First-principles data

According to r²SCAN, Sr_K in cubic perovskite KVF₃ (site fraction 1/8) (remark: not the ground state) has a total spin magnetic moment of the cell of 24.93 μ_B and a largest single-site spin moment (m_max) of 2.464 μ_B.
According to GGA-PBEsol, the YScInN₃(100) surface in No. 129 (film thickness 9.9 Å) has an electron affinity χ of 3.41 eV.
At the GGA-PBEsol level, C_N (site 3 of 4) in In₆N₄PAs in No. 156 (site fraction 1/12) (remark: doubtful) shows a total spin magnetic moment of the cell of 0.117 μ_B and a largest single-site spin moment (m_max) of 0.023 μ_B.
At the HSE level, Vac_Se⁰ (site 2 of 2) in Pd₃Se₄ in No. 166 (supercell of 28 atoms) shows an electronic DOS in a window of about ±0.4 eV centered on the Fermi energy of 0.251 states/eV per atom.
According to r²SCAN, BaSrPtO₃ in No. 12 has an enthalpy of formation of -2.23 eV atom⁻¹.
According to r²SCAN, the Co₂NiAgAl₄(100) surface in No. 65 (film thickness 9.1 Å) has a specific surface energy of 1.84 J m-2.
According to optPBE-vdW, the Sc₂GaSn₃(001) surface in No. 141 (film thickness 15.1 Å) (remark: doubtful: it includes the strain energy of another functional's geometry) has a specific surface energy of 0.89 J m-2.
According to GGA-PBEsol, the Mg₃Ga(111) surface in No. 221 (film thickness 7.5 Å) has an electronic DOS in a window of about ±0.2 eV centered on the Fermi energy of 0.381 states/eV per atom.